[DFT (PBE)] NbW3C4 (Imm2), -1.5% biaxial strain in the (100) plane: calculated band gap = 0.0 eV
[PET-OMAD-S (machine-learned potential)] rhombohedral Zr₂RuNb₂N₅ (R3m, #160): softest optical mode frequency at q = 0 (negative if unstable) = 92.35 cm-1
[MACE-MPA-0 (machine-learned potential)] monoclinic ordered W₀.₅Mo₀.₅N (Cc, #9), -1% biaxial strain parallel to (001) (remark: doubtful): average volume per atom = 10 Å^3/atom
[DFT (PBE)] BiSb7 (R3m): c44 = 22.00 GPa, Poisson's ratio (Voigt–Reuss–Hill average) = 0.249, longitudinal sound velocity v_l (polycrystalline) = 3.003 km/s, v_t (polycrystal) = 1.737 km/s, Debye temperature derived from elastic moduli = 179.5 K
[PBE+D3(BJ)] TaPtTe4 (P2/m): heat of formation = -0.2 eV atom⁻¹
[rev-vdW-DF2] orthorhombic ordered W₀.₂₅Mo₀.₇₅Te₂ (Pmm2, #25), +1.6% equibiaxial strain in (010), other strain components zero (remark: doubtful): E_strained − E_unstrained = 5.941 meV atom⁻¹
[SevenNet-l3i5 (machine-learned potential)] monoclinic In₅NAs₄ (Cm, #8): incompressibility = 51 GPa
[DFT (PBE)] Sc6RhTe2 (P-62m) (remark: doubtful: it includes the strain energy of another functional's geometry): heat of formation = -0.8 eV atom⁻¹
[DFT (PBE)] cubic ZrFe₂C (Fm3̄m, #225), in the unit cell of TiFe₂C: maximum site-projected spin moment = 0.000 Bohr magnetons
[SevenNet-l3i5 (machine-learned potential)] monoclinic RuPtInSb (Cm, #8): softest optical mode frequency at q = 0 (negative if unstable) = 43.25 cm-1
[PW91] Ta2Nb2WC5 (R-3m) (remark: doubtful: it includes the strain energy of another functional's geometry): heat of formation = -0.5 eV atom⁻¹
[DFT (PBEsol)] CrTiPSb (P3m1), at 2 GPa: length of lattice vector a = 3.532 Å, cell length c = 6.197 Å, crystal density = 6.264 g/cm^3, mean NN distance = 2.473 Å, average of the 7 shortest interatomic distances from the Cr site = 2.530 Å